Calculated properties

Task: estimate the GGA-PBEsol result for the band of the C-H stretch of CH2 bonded to C and N (the lower in wavenumber of 2 such; 5 modes per cell) at the reacting site after the step N-H* + Hf(NEtMe)4 → N-Hf(NEtMe)3* + HNEtMe on α-cristobalite SiO2(101) with 4.9 NH2 per nm² (1.6 nm² cell) (remark: not checked against measurements; one of several forms of this termination; the product may have lower forms).
Answer: IR band intensity per simulation cell (electric field along the surface normal) 61 km/mol

Task: estimate the GGA-PBEsol result for the band of the bend of SiH bonded to three Si (the lower in wavenumber of 2 such; 2 modes per cell) at the reacting site after the step Si2H6(g) → SiH3* + SiH3* (at two bonded surface atoms (bare Ge and bare Ge)) on otherwise H-terminated Si(110) (cell area 1.3 nm²) (remark: not checked against measurements; the product may have lower forms; rough, from few k-points).
Answer: sum of the two in-plane components of the infrared intensity per cell 470 km/mol